Calculated properties

At the r2SCAN+rVV10 on rev-vdW-DF2 geometries level, an ordered monolayer of the carboxylic acid C12H22O2 (R-COOH → RCOO* + H*, R = undec-10-enyl, H* on a surface anion) on clean (001) surface of monoclinic WO₃ (areal density 3.69 nm⁻², 2-molecule supercell) (remark: not checked against measurements; protons moved, so the layer isn't quite the equation's product) shows a reaction energy per molecule (from the uncoated surface and the gas, negative if favourable) of -2.16 eV.
At the DD-r2SCAN level, a substitutional magnesium impurity at the zirconium site complexed with a substitutional nitrogen impurity at the oxygen site (Mg_Zr–N_O) in monoclinic ZrO₂ (lowest-energy structure taken separately for each charge) (remark: not checked against measurements) shows a relaxation volume (charge +1, Fermi level at the valence band top) of 2.5 Å³, a relaxation volume (charge +1, Fermi level at the conduction band bottom) of 2.8 Å³, a slope of the formation energy with tensile biaxial strain in the (001) plane (charge +1, Fermi level at the valence band top) of -105 meV/% and a slope of the formation energy with tensile strain under uniaxial stress along [100] (charge +1, Fermi level at the valence band top) of -74 meV/%.
At the HSE06 hybrid DFT level, a substitutional chromium impurity at the tin site (Cr_Sn) in cassiterite (SnO₂) (charge -1, spin 3/2, about D2h symmetry, nucleus: O with 1 Cr at 2.02 Å and 2 Sn at 2.04 Å, 2.02 Å from the atom with the most spin, mean of 2 alike) shows an isotropic ¹⁷O hyperfine coupling a of 4.08 MHz, an axial ¹⁷O hyperfine coupling b (A∥ = a + 2b) of -0.89 MHz, a quadrupole coupling eQVzz/h of ¹⁷O of 6.53 MHz, a field-gradient asymmetry η of 0.19, a net spin on the atom (in its Voronoi cell) of 0.014 electrons and a net s spin on the atom (in its PAW sphere) of -0.002 electrons.
At the ωB97M-V//ωB97X-D3(BJ) level, the gas-phase ion-pair formation e⁻ + Ti(OMe)4(OMe2) → Ti(OMe)3(OMe2)⁺ + OCH3⁻ + e⁻ (remark: not checked against measurements) shows a thermochemical threshold energy at 0 K of 7.37 eV.
According to B3LYP-D4/C-PCM with no outer waters, [Pb(C₅H₇O₂)(OH)] dissolved in water (distorted trigonal pyramidal, singlet, ligand bound by 2 carbonyl O; ligand, in any protonation state: acetylacetonate) has a bond length from Pb to the ligand's carbonyl O of 2.363 Å and a bond length from Pb to hydroxide of 2.235 Å.
At the TASK on r2SCAN geometries level, Ge:Cd (Fd-3m, [Cd] = 6.8×10²⁰ cm⁻³, 1.56% of Ge sites) (periodic neutral impurities, r2SCAN lattice of the undoped host, spin-orbit coupling neglected, conduction band minimum taken at the L point) (remark: not checked against measurements; the band is ill-defined at some k-points) shows a spectral weight kept by the unfolded band (at the Fermi surface) of 58 %, a share of the band on Cd (at the Fermi surface) of 9.6 % and a share of the band on the replaced atom before doping (at the Fermi surface) of 1.6 %.
At the rev-vdW-DF2 level, an ordered monolayer of the aminosilane C12H29NSi (O-H* + R-SiMe2(NMe2) → O-SiMe2R* + HNMe2, R = octyl) on hydroxylated m-HfO₂(1̄11) (terminal OH: 2.3 per nm², bridging OH: 2.3 per nm²) (areal density 2.29 nm⁻², 1-molecule supercell) (remark: this kind of calculation missed its lab check; such changes were mostly too negative) shows a change in work function on coating (the step in the vacuum level, with no band bending) of -0.36 eV.
At the r2SCAN on r2SCAN+rVV10 geometries level, a surface Al atom (bonded to 5 O; 1.7 Å below the adsorbate-free surface's top heavy atom) beside the adsorbed product of the step WF5* → WF4* + F* (earlier: WF6 dissociates at its bond to F) on bare α-Al₂O₃ (0001) substrate (surface coverage 0.73 nm⁻²) (remark: the product may have lower forms) shows a Bader charge of Al (ground state) of 2.49 e and a Bader charge of Al (with the core hole, counting its charge) of 2.95 e.
At the r2SCAN-D4//ωB97X-D3(BJ) level, an intermediate of the gas-phase protolysis Sc(Me-amd)Cp2 + HCl → ScCp2Cl + HMe-amd (singlet, whose only reacting bonds are the old Sc-N and the new H-N; HMe-amd: N,N'-dimethylacetamidine, Me-amd: N,N'-dimethylacetamidinate) (remark: not checked against measurements) shows an enthalpy at 298 K relative to the separated reactants of -36.9 kJ/mol.
According to HSE06 hybrid DFT, interstitial hydrogen in amorphous indium silicon oxide (In:Si = 14:1) (152-atom supercell, sample 6, EF at the CBM, referenced to ½H₂) (remark: a learned potential made the glass; not checked against measurements; the trap may ionise in a larger cell; includes a lasting rearrangement of the glass) has a formation energy at the most stable site (charge -1, as a hydroxyl beside two trapped electrons) of 0.41 eV.
At the HSE06 ΔSCF on r2SCAN geometries level, an O atom (of a hydroxyl; neighbours Zn at 1.97 Å (which has 5 O), Zn at 2.16 Å (4 O), In at 2.22 Å (6 O); H at 0.984 Å; 0.98 Å from the defect) at interstitial H (charge +1; as a hydroxyl; nearest metals Zn at 2.4 Å, In at 2.5 Å, Zn at 2.5 Å, Ga at 2.6 Å and Zn at 2.7 Å) in amorphous In-Ga-Zn-O (In:Ga:Zn = 3:2:1) (remark: a learned potential made the glass; without the cell's charged background, about 0.2 eV higher per unit of positive charge) shows a core-level O 1s binding-energy shift (relative to its element's mean in the defect-free film) of 1.69 eV.
According to HSE06 hybrid DFT, interstitial Br in CuAu-I ordered InGaAs2 (space group P-4m2) (an ordered alloy, in the lowest form on its migration path) (remark: a rival form or path lies close; not checked against measurements) has a relaxation volume (charge +1, Fermi level at the valence band top) of 30.3 Å³ and a relaxation volume (charge +1, Fermi level at the conduction band bottom) of 46.9 Å³.
At the PW6B95-D3(BJ)//ωB97X-D3(BJ) level, the gas-phase protolysis SiHCl2N(CH3)2 + HCl → SiCl3N(CH3)2 + H2 shows a reaction enthalpy at 298 K of -82.2 kJ/mol.
At the RPBE//r2SCAN+rVV10 level, the removal of one surface atom as SiO(g) on initially bare Si₀.₅Ge₀.₅(100)-p(2×2) with buckled dimers after adsorption of 0.8 O per nm² (1.23 nm² surface cell) (remark: not checked against measurements; a rebuilt layer, which a real surface needn't reach; an upper bound; one random arrangement of the alloy) shows a removal energy (at the easiest site found, with any ligands taken from the surface) of 2.76 eV.
At the r2SCAN meta-GGA level, an O atom (bonded to 2 Ga and 2 Zn; 3.73 Å from the defect) at interstitial H (charge -1; as H on metal; nearest metals Zn at 1.7 Å, Ga at 1.8 Å, Zn at 2.6 Å, Ga at 2.7 Å and Zn at 2.7 Å) in amorphous Ga-Zn oxide (Ga:Zn = 1:1) (remark: such values missed their lab check; a learned potential made the glass; usually not the lowest form at this charge) shows a quadrupole coupling C_Q of ¹⁷O of 2.36 MHz and a field-gradient asymmetry η of 0.28.
According to RPBE ΔSCF on r2SCAN+rVV10 geometries, a surface Co atom (bonded to 9 Co, and to Cl of the adsorbate; 0.1 Å above the adsorbate-free surface's top heavy atom; one of 4 alike) beside reacted WOCl4 (split into Cl3OW (on Co) and Cl (on Co)) on clean Co(0001) surface (surface coverage 1.19 nm⁻²) (remark: its lab check passed, but had no case like this; other products may be lower; about the mean of a spin-split line) has a core-level Co 2p3/2 binding-energy shift (relative to the substrate's own line) of -0.19 eV.
At the r2SCAN+rVV10 level, monoclinic (P21/c) Hf0.5Zr0.5O2 with Gd on 12.5% of the cation sites and F on 6.25% of the anion sites (stress-free, one quasi-random Hf14Zr14Gd4O60F4 cell) (remark: not checked against measurements) shows a Hill bulk modulus of 171 GPa and a Hill shear modulus of 86 GPa.
At the DD-PBE0 on HSE06 geometries level, a substitutional gallium impurity at the titanium site complexed with an oxygen vacancy defect (Ga_Ti–Vac_O) in rutile TiO₂ (space group P4₂/mnm) (charge +2, spin 1/2, about C1 symmetry, nucleus: O with 2 Ti at 1.90 to 2.01 Å and 1 Ga at 1.95 Å, 2.68 Å from the atom with the most spin) shows an isotropic ¹⁷O hyperfine coupling a of -2.86 MHz, an axial ¹⁷O hyperfine coupling b (A∥ = a + 2b) of -4.33 MHz, a quadrupole coupling eQVzz/h of ¹⁷O of -3.15 MHz and a net spin on the atom (in its Voronoi cell) of 0.022 electrons.
According to HISS, F at the N site near the GaN(0001) interface with Al₂O₃ on top (4.7 Å into the GaN from its (0001) gallium-face interface with Al₂O₃ (interface 1)) (remark: one site in one model; a metastable level in HSE06; the same calculation in HSE06 missed its lab check) has a transition level above valence band of GaN (+2/+1) of 3.27 eV and a transition level above valence band of GaN (+1/0) of 2.90 eV.
According to transition-state theory on RPBE with PBEsol's prefactor, the isolated Ni adatom on Ti(0001) at an A step (square microfacet) (remark: the same calculation in r2SCAN+rVV10 missed its lab check on barriers) has a rate per path of hopping along the step's foot (25 °C) of 1.6e+06 s⁻¹, a rate per path of hopping along the step's foot (100 °C) of 3e+07 s⁻¹, a rate per path of hopping along the step's foot (250 °C) of 8.6e+08 s⁻¹ and a rate per path of hopping along the step's foot (400 °C) of 5.5e+09 s⁻¹.
According to binary-encounter-Bethe (BEB) theory on G0W0 levels//ωB97X-D3(BJ), gaseous Ti(vinyl)(NMe2)3 (name: tris(dimethylamido)(vinyl)titanium) (remark: not checked against measurements) has a peak total electron-impact ionization cross section of 36.6 Å² and an electron energy at the peak of the ionization cross section of 72 eV.
According to G0W0@ωB97X-D3(BJ)//ωB97X-D3(BJ), gaseous Mo(CO)5(NMe3) (name: pentacarbonyl(trimethylamine)molybdenum) (remark: not checked against measurements) has a binding energy of occupied level 1 (counted from the highest, with levels of like energy grouped) of 7.4 eV, a binding energy of occupied level 2 (counted from the highest, with levels of like energy grouped) of 7.8 eV, a binding energy of occupied level 3 (counted from the highest, with levels of like energy grouped) of 10.8 eV, a binding energy of occupied level 4 (counted from the highest, with levels of like energy grouped) of 13.4 eV, a binding energy of occupied level 5 (counted from the highest, with levels of like energy grouped) of 13.7 eV and a binding energy of occupied level 6 (counted from the highest, with levels of like energy grouped) of 13.8 eV.
At the optB88-vdW//rev-vdW-DF2 level, Al(CH₃)₂ClF* + RuF₄* -> Ru(CH₃)F₄* + Al(CH₃)ClF* on Al/Ru-terminated RuAl (110) (remark: this method puts whole depositions too far uphill; an adsorbate has partly split) shows a reaction energy (each species adsorbed separately) of -0.26 eV.
According to LAK on r2SCAN geometries, Al-doped cubic ZnS (F-43m) with 3.12% of the Zn sites substituted (8.0×10²⁰ cm⁻³) (periodic dopants in charge state q = 0, undoped lattice parameters from r2SCAN, w/o SOC) (remark: the same calculation in HSE06 missed its lab check) has a calculated change in the band gap (undoped host with as many electrons in jellium) of -0.001 eV.
At the LAK on r2SCAN geometries level, a Zn atom (bonded to 4 O; 1.92 Å from the defect) at an O vacancy (charge +2; the missing O was bonded to 1 In and 3 Zn; nearest metals Zn at 1.9 Å, Zn at 2.4 Å, Zn at 2.4 Å, In at 2.6 Å and Zn at 3.1 Å) in amorphous In-Ga-Zn-O (In:Ga:Zn = 2:1:2) (remark: such values missed their lab check; a learned potential made the glass) shows a quadrupole coupling C_Q of ⁶⁷Zn of 27.5 MHz.
According to RPBE//r2SCAN+rVV10, the reaction SiH2* → SiH* + H* (further dissociation; following SiH4 → SiH3* + H* and then SiH3* → SiH2* + H*; the grafted Si is bonded to four W of the surface) on bare W(110) (1.13 nm² cell) (remark: not checked against measurements) has an activation barrier of 0.03 eV and a reverse barrier of 0.39 eV.
At the level of a mean-field microkinetic model on RPBE//rev-vdW-DF2 (worse than guessing on published processes), thermal ALD of MoSi2 on Mo/Si-terminated tetragonal MoSi2(110) from Mo(CO)6, then Si3H8 (doses: 10 Pa for 2 s then 100 Pa for 10 s, with 5 s purges) (remark: this model missed its lab check; growth from the precursor alone may be false; the model has no sink for the precursor's carbon, so any that stays limits growth; no growth of MoSi2; that may be false, as this functional puts deposition too far uphill) shows a net Mo growth per cycle (100 °C) of 0.00 atoms/nm², a net Si growth per cycle (100 °C) of 0.00 atoms/nm², a net Mo growth per cycle (200 °C) of 0.00 atoms/nm², a net Si growth per cycle (200 °C) of 0.00 atoms/nm², a net Mo growth per cycle (300 °C) of 0.00 atoms/nm² and a net Si growth per cycle (300 °C) of 0.00 atoms/nm².
At the ωB97X-D3(BJ) level, the reactant complex of the gas-phase ligand exchange IrF6 + Al(N(CH3)2)3 → Ir(N(CH3)2)F5 + Al(N(CH3)2)2F (total spin 3/2) (remark: spin-contaminated) shows an entropy at 298 K and 1 bar relative to the separated reactants of -160.5 J/(mol K), a F-Al distance (shorter additional bond between the two reactants) of 1.92 Å, a F-Al Mayer bond order (shorter additional bond between the two reactants) of 0.55, a F-Al distance (longer additional bond between the two reactants) of 1.93 Å, a F-Al Mayer bond order (longer additional bond between the two reactants) of 0.55 and a total Hirshfeld charge on the first reactant's atoms of -0.73 e.
At the ωB97X-D3(BJ) level, the abstraction NbI₅(g) + H(g) → NbI₄(g) + HI(g) shows a reaction entropy at 298 K and 1 bar of 43.0 J/(mol K).
At the r2SCAN on HSE06 geometries level, Y on Zr's site next to a vacancy of O in ZrSiO4 (space group I41/amd) (charge 0, spin 1/2, about Cs symmetry, nucleus: O with 1 Si at 1.61 Å and 2 Zr at 2.23 to 2.25 Å, 1.61 Å from the atom with the most spin) (remark: this charge is never the stable one) shows a quadrupole coupling eQVzz/h of ¹⁷O of 3.28 MHz and a net spin on the atom (in its Voronoi cell) of 0.088 electrons.
According to r2SCAN+rVV10 with HSE06 band edges, a substitutional vanadium impurity at the arsenic site in As₂Se₃ (space group C2/m) (4i Wyckoff site, 6 Se neighbours, mean distance 2.68 Å) (remark: less sure for a partly filled d or f shell; this method missed its lab check) has a transition level above valence band (+1/0) of 0.21 eV and a transition level below conduction band (+1/0) of 0.85 eV.
At the HSE06 ΔSCF on r2SCAN geometries level, the metal atom (of those within 4 Å) whose 1s level changes most at an O vacancy (charge +2) in amorphous In-Ga oxide (In:Ga = 1:2) (remark: not checked against measurements; a learned potential made the glass; some sites include a lasting rearrangement of the glass) shows a scatter (1σ) of the core-level Ga 2p binding-energy shift (over 21 sites where that is Ga) of 0.41 eV and a scatter (1σ) of the core-level In 3d binding-energy shift (over 16 sites where that is In) of 0.31 eV.